Computed values

| formula | symmetry | case | theory | remark | net spin moment of the cell [μB] | largest spin moment on one atom [μB] |
|---|---|---|---|---|---|---|
| AsSbS3 | C2/m, monoclinic | neutral vacant Sb site (Va_Sb), periodic cell with 30 atoms | BLYP+D3(BJ) | doubtful | 0.361 | 0.044 |